Computed values

## RhIn2 [P-62m], (10-10) surface, 6.4 Å film
PBEsol results
surface energy: 1.2 J/m2

## Ba2Zn4In3Sn [C222], Ga substituting for Zn (site 2 of 3), 1 in 12
optB88-vdW results
remark: doubtful: it includes the strain energy of another functional's geometry
substitution energy: -0.2 eV

## SnGe2C3Si2 [P1]
LDA results
volume: 14 Å³/atom

## K2RbAuBr2 [Imm2]
MACE-MPA-0 (machine-learned potential) results
shear modulus (Hill average): 6.66 GPa
Young's modulus (Hill average): 17.13 GPa
energy of mixing from Rb3AuBr2 and K3AuBr2 in the Immm structure: 2.027 meV/atom
Poisson's ratio (Hill average): 0.286
longitudinal speed of sound in a polycrystal: 2.465 km/s
transverse speed of sound in a polycrystal: 1.349 km/s

## ScBiFe2O6 [Amm2], neutral V_O (next to 1 Fe), 30-atom cell
LDA results
remark: not the ground state; doubtful
calculated widest gap near the Fermi level: 0.364 eV

## HfPo [P63/mmc], (11-20) surface, 9.3 Å film
r2SCAN results
mean distance to the nearest neighbour: 2.894 Å
distance between the film's outermost nuclei: 8.138 Å
shortest distance between two atoms: 2.780 Å

## Mg3Pt3Zn2 [P63/mcm], Hg_Zn, 1 in 8
PBEsol results
substitution energy: 0.8 eV

## Ni5Au [Cmmm]
HSE06 results
remark: doubtful: the cell isn't fully relaxed
calculated band gap: 0.0 eV

## Ru2PtAg [Cm], neutral Ru_Pt, 36-atom cell, from the pure elements
PBEsol results
formation energy: 0.6 eV

## HfTi2SiO8 [P2], neutral V_Ti (site 2 of 2), 24-atom cell
r2SCAN results
net spin moment of the cell: 4 μB
largest spin moment on one atom: 0.771 μB

## Pb4SSe2Te [C2/m], (001) surface, 14.2 Å film
r2SCAN results
mean distance to the nearest neighbour: 2.849 Å
distance between the film's outermost nuclei: 14.30 Å
shortest distance between two atoms: 2.734 Å

## Y4SnTe4 [C2/m], (0 1 0) surface, 8.6 Å film
PBEsol results
electron affinity: 3.9 eV